DFT results

Within DFT (r2SCAN), rhombohedral NiCdF6 (R-3, no. 148) (remark: doubtful) is found to have an average electron effective mass of 3.85 m0.